[HSE] rhombohedral Al1 B1 Ga4 N6 (space group #146), at 4 gigapascals: softest optical mode frequency at q = 0 (negative if unstable) = 167.4 cm-1
[PET-MAD-S 1.6 (machine-learned potential)] Al2PSb (space group Pmc21), at 4 GPa: cell volume per atom = 23.4 A^3/atom
[r²SCAN] orthorhombic Br3 Cl1 I2 Rb2 Zr1 (space group #42): cell volume per atom = 37.5 A^3/atom
[r²SCAN] orthorhombic MgHgS2 (magnesium mercury sulfide) (space group #31) (remark: without LO-TO splitting): top zone-centre optical mode = 361 cm-1
[MACE-MPA-0 (machine-learned potential)] triclinic Ga1 In1 S1 Te3 Zn1 (space group #1): cell volume per atom = 30.9 A^3/atom
[GGA-PBEsol] trigonal Ba2MgO3 (barium magnesium oxide) (space group #164) (remark: doubtful: the cell is unstable against strain in DFT): stiffness matrix element C11 = 90.62 GPa, stiffness matrix element C12 = 96.75 GPa, stiffness matrix element C13 = 61.06 GPa, stiffness matrix element C33 = 176.3 GPa, stiffness matrix element C44 = 46.07 GPa
[r2SCAN+rVV10] monoclinic Ge1 Mo1 O2 (space group #12): compression modulus = 160 GPa
[HSE] tetragonal LaCo2Si2 (lanthanum cobalt silicide) (space group #139), constrained to the LaOs2Si2 lattice: total magnetic moment per atom = 0.65 μB/atom
[rVV10] trigonal HfZrTi2S8 (hafnium zirconium titanium sulfide) (space group #156), -3% axial strain in the [11-20] direction: cell volume per atom = 20.9 A^3/atom
[DFT-LDA] AlB2N3 (space group P-4m2), +1.5% biaxial strain in the (001) plane, other dimensions held: computed E_gap = 2.29 eV
[HSE] trigonal MgLaPt2P2 (magnesium lanthanum platinum phosphide) (space group #164): softest optical mode frequency at q = 0 (negative if unstable) = 56.55 cm-1
[r2SCAN+SOC] hexagonal NbMoRuC (niobium molybdenum ruthenium carbide) (space group #187): electronic DOS in a window of about ±0.2 eV centered on the Fermi energy = 0.582 states/eV per atom
[SevenNet-0 (machine-learned potential)] hexagonal LaCuAl intermetallic (space group #189): softest optical mode frequency at q = 0 (negative if unstable) = 56.24 cm-1
[OFR2] hexagonal N1 Sb1 Ti2 (space group #194): cell volume per atom = 14.3 A^3/atom
[rev-vdW-DF2] monoclinic Pb1 Se1 Sr4 Te4 (space group #8) (remark: doubtful: it includes the strain energy of another functional's geometry): formation energy = -1.56 eV per atom
[r2SCAN+D3(BJ)+SOC] trigonal Hf1 S5 Se1 Sn2 (space group #156): harmonic mean of the directional hole effective masses = 0.522 m_e
[GGA-PBEsol] orthorhombic CoNiAgIr intermetallic (space group #25), -1% axial strain in the [010] direction: total magnetic moment per atom = 0.63 μB/atom
[rVV10] monoclinic HfTiTe6 (hafnium titanium telluride) (space group #6): cell volume per atom = 29.4 A^3/atom
[HSE] CuBiOTe (space group P4/nmm): computed E_gap = 0.53 eV [measured: band gap 0.4 eV (approximate value)]
[HSE] rhombohedral Sc2O3 (scandium oxide) (space group #167): formation energy = -3.72 eV per atom [measured: Sc2O3 (cubic, Ia-3): formation enthalpy -1909 kJ/mol]
[rSCAN] monoclinic LaNbO4 (remark: doubtful: it includes the strain energy of another functional's geometry): formation energy = -3.50 eV per atom
[QSGW] hexagonal diamond Si (space group #194): computed Eg^dir = 1.833 eV [measured: Si (Fd-3m): smallest direct gap 3.4 eV (298 K, at Γ)]
[r2SCAN+SOC] orthorhombic B3 N5 Sc2 (space group #44): formation energy = -1.17 eV per atom
[GGA-PBEsol] Sr2NiAl (space group R3m) (remark: without LO-TO splitting): top zone-centre optical mode = 293 cm-1
[r2SCAN+rVV10] Cr3N2 (space group R-3m), -1.6% uniaxial strain along [1-100]: cell volume per atom = 8.6 A^3/atom
[HSE] tetragonal Sr2IrH5 (strontium iridium hydride) (space group #107), +2.4% axial strain in the [001] direction: a = 5.304 Å, lattice parameter c = 8.026 Å, density = 5.480 g/cm^3, mean nearest-neighbour distance = 1.934 Å, shortest Ir–neighbor distance in the first coordination shell = 1.680 Å, d_max from Ir to its first coordination shell = 1.757 Å [measured: unstrained Sr2IrH5 (fluorite-type metal lattice, Fm-3m): density 5.46 g/cm³]
[MS2] tetragonal Ta3In intermetallic (space group #123), biaxially strained by -2.4% in the (100) plane: cell volume per atom = 18.0 A^3/atom
[HSE] cubic S1 Se3 Zn4 (space group #215): computed E_gap = 2.60 eV
[PET-OMAD-S (machine-learned potential)] cubic Mg4 S1 Se3 (space group #221), at 9 gigapascals: cell volume per atom = 17.5 A^3/atom
[r²SCAN] chalcopyrite CuGaTe2 (space group #122), under uniaxial strain of +1.5% in the [001] direction, other dimensions fixed (remark: without LO-TO splitting): top zone-centre optical mode = 202 cm-1
[r²SCAN] cubic VCoSi (vanadium cobalt silicide) (space group #216) (remark: without LO-TO splitting): top zone-centre optical mode = 373 cm-1
[GGA-PBEsol] tetragonal F1 I1 Sr1 (space group #129), constrained to the BaFI lattice: static dielectric constant ε0 = 14.4